Simulation summary

Q: What does r2SCAN meta-GGA give for Ca4Au3As (space group I4/mmm)?
A: The average Bader charge of Ca is 1.40 e, the average Bader charge of Au is -1.32 e and the average Bader charge of As is -1.65 e.

Q: What does r2SCAN meta-GGA give for Sc4MgO (space group C2/c)?
A: The average Bader charge of Sc is 0.55 e, the average Bader charge of Mg is -0.63 e and the average Bader charge of O is -1.58 e.

Q: What does r²SCAN+rVV10 give for CsLiBeCl4 (space group P21/m)?
A: The average Bader charge of Cs is 0.88 e, the average Bader charge of Li is 0.91 e, the average Bader charge of Be is 1.72 e and the average Bader charge of Cl is -0.88 e.

Task: estimate the r2SCAN meta-GGA result for LaTaB4 (space group P6/mmm).
Answer: average Bader charge of La 1.04 e, average Bader charge of Ta 1.66 e and average Bader charge of B -0.67 e

Task: estimate the r²SCAN+U result for AgCu3Cr4O12 (space group Im-3).
Answer: average Bader charge of Ag 0.81 e, average Bader charge of Cu 1.28 e, average Bader charge of Cr 2.02 e and average Bader charge of O -1.06 e

Task: estimate the r2SCAN meta-GGA result for Fe2Pd9Zn (space group P4/mmm).
Answer: average Bader charge of Fe 0.85 e, average Bader charge of Pd -0.25 e and average Bader charge of Zn 0.55 e

Task: estimate the r²SCAN+U result for In2UCl6 (space group P21/c).
Answer: average Bader charge of In 0.83 e, average Bader charge of U 2.42 e and average Bader charge of Cl -0.68 e

Task: estimate the r2SCAN meta-GGA result for Sr2RhIr3Sb4 (space group P-4m2).
Answer: average Bader charge of Sr 1.42 e, average Bader charge of Rh -0.55 e, average Bader charge of Ir -1.17 e and average Bader charge of Sb 0.30 e

Task: estimate the r2SCAN meta-GGA result for La3Rh7As4 (space group C2/m).
Answer: average Bader charge of La 1.53 e, average Bader charge of Rh -0.43 e and average Bader charge of As -0.38 e

Task: estimate the r2SCAN meta-GGA result for TiZn5 (space group Cmmm).
Answer: average Bader charge of Ti 1.21 e and average Bader charge of Zn -0.24 e

Task: estimate the r2SCAN meta-GGA result for MgCo2Ge2 (space group I4/mmm).
Answer: average Bader charge of Mg 1.66 e, average Bader charge of Co -0.29 e and average Bader charge of Ge -0.54 e

Task: estimate the r²SCAN+U result for Sr4Mn3O10 (space group I4/mmm).
Answer: average Bader charge of Sr 1.61 e, average Bader charge of Mn 2.01 e and average Bader charge of O -1.25 e

Q: What does r2SCAN meta-GGA give for Sc3InS (space group Pnma)?
A: The average Bader charge of Sc is 1.34 e, the average Bader charge of In is -2.20 e and the average Bader charge of S is -1.82 e.

Task: estimate the r2SCAN meta-GGA result for AgZn2GaAl (space group P21/m).
Answer: average Bader charge of Ag -0.41 e, average Bader charge of Zn -0.06 e, average Bader charge of Ga -0.53 e and average Bader charge of Al 1.07 e

Q: What does r2SCAN meta-GGA give for Au12Zn3In (space group P4/mmm)?
A: The average Bader charge of Au is -0.25 e, the average Bader charge of Zn is 0.70 e and the average Bader charge of In is 0.91 e.

Q: What does r²SCAN+rVV10 give for Cs2SrMgI6 (space group Fm-3m)?
A: The average Bader charge of Cs is 0.87 e, the average Bader charge of Sr is 1.52 e, the average Bader charge of Mg is 1.69 e and the average Bader charge of I is -0.82 e.